| Crystal | Space group | Case | Theory | Computed band gap [eV] | measured |
|---|---|---|---|---|---|
| Pb2Ge2Se3Te3 | #8 | +3% biaxial strain in the (001) plane | LDA | 0.00 | - |
| TaSnS4 | #65 | at 3 GPa | r2SCAN | 0.00 | - |
| HfMo2TiO8 | P2/m | +0.5% uniaxial strain along [001] | HSE06 | 0.00 | - |
| CdMnS2 | #8 | - | PBE+U | 1.66 | Mn0.5Cd0.5S (alloy): optical gap = 2.24 eV (powder, direct-gap plot, (αhν)^2, diffuse reflectance Tauc plot) |